A random alloy of La3Ir0.75Ta0.25O7 in Cmcm was studied in DFT (r2SCAN), where its atomic volume equals 14.7 Å³/atom.